Compound  Symmetry  Method  Energy at which direct absorption first reaches 1 per micrometre [eV]  Calculated absorption onset energy minus bandgap [eV]  Energy at which direct absorption first reaches 10 per micrometre [eV]  589 nm absorption coefficient due to k-conserving transitions [per μm]  Ideal solar cell efficiency for a 0.5 μm thick absorber with direct absorption only [%]
(BBrCl2)(BCl3)  Pm  r2SCAN+rVV10 shifted to the HSE06 gap  5.76  0.39  6.05  0.00  0.0